Calculated properties

r2SCAN+rVV10 gives BC3Lu3 [P4/mmm] a net moment of 0.0 μB per atom.
r2SCAN+rVV10 gives RbAlS2 [I4/mcm] a net moment of 0.0 μB per atom.
r2SCAN gives Al6B19N5O30 [Cm] a net moment of 0.0 μB per atom.
r2SCAN predicts that the Li-Mg-In compound LiMg4In [Cmmm] has a net moment of 0.0 μB per atom.
r2SCAN+rVV10 predicts that AsBaPZn [Imm2] has a net moment of 0.0 μB per atom.
r2SCAN predicts that sodium indium rhenium oxide (Na2InReO6) [P2_1/c] has a net moment of 0.0 μB per atom.
r2SCAN+rVV10 gives ClNbO4 [P1] a net moment of 0.0 μB per atom.
PBE predicts that NbW2Al8 [C2/m] has a net moment of 0.0 μB per atom.
r2SCAN gives BF5H2Zn2 [Cm] a net moment of 0.0 μB per atom.
LDA gives BO2Rb [Fd-3m] a net moment of 0.0 μB per atom.
r2SCAN+D4 predicts that ClHgI [Pmmn] has a net moment of 0.0 μB per atom.
r2SCAN predicts that lithium nickel hydride (Li2NiH4) [Cmce] has a net moment of 0.0 μB per atom.
r2SCAN predicts that the Li-Pd compound LiPd [Cmcm] has a net moment of 0.0 μB per atom.
r2SCAN+rVV10 gives CaH2O2 [P-3m1] a net moment of 0.0 μB per atom.
r2SCAN+rVV10 gives scandium copper cadmium phosphide (ScCuCdP2) [P3m1] a net moment of 0.0 μB per atom.
r2SCAN+rVV10 gives Cs3FH4Hg [I4/mcm] a net moment of 0.0 μB per atom.
PBEsol predicts that Hf3CN2 [Immm] has a net moment of 0.0 μB per atom.
r2SCAN gives strontium magnesium fluoride (SrMg2F6) [P-31m] a net moment of 0.0 μB per atom.
r2SCAN+rVV10 gives lithium molybdenum oxide (Li4MoO5) [Cc] a net moment of 0.0 μB per atom.
r2SCAN gives double perovskite Ba2O6WZn a net moment of 0.0 μB per atom.
r2SCAN+rVV10 gives sodium lutetium fluoride (Na3LuF6) [Pm] a net moment of 0.0 μB per atom.
r2SCAN gives the Ca-Ga-Al compound CaGa2Al2 [I4/mmm] a net moment of 0.0 μB per atom.
r2SCAN+rVV10 gives NbO5TeTl [Cc] a net moment of 0.0 μB per atom.
r2SCAN+rVV10 predicts that strontium lead selenide (Sr3PbSe4) [Pm-3m] has a net moment of 0.0 μB per atom.